Calculated properties

compound & case & method & remark & infrared intensity (per cell, field normal to the surface) [km/mol] \\
\hline
amorphous SiO$_{2}$ surface with 4.1 OH groups per nm² & band of the umbrella of CH3 bonded to C (mixed with the bend of CH bonded to two C and Ru; C-C stretch of CH bonded to two C and Ru; one mode per cell) at the reacting site before the step O-H* + O-Ru(EtCp)* → (O)2Ru* + EtCpH (earlier: Ru(EtCp)(dmpd) binds at O-H and loses dmpd as Hdmpd; dmpd = 2,4-dimethylpentadienyl), cell covering 1.5 square nanometres & rev-vdW-DF2 & not checked against measurements; one small patch, and a learned potential made the glass & 0.2 \\